Calculations on PbS2Sn [Cm, no. 8] with vdW-DF3-opt2 yield a formation enthalpy of -0.55 eV/atom.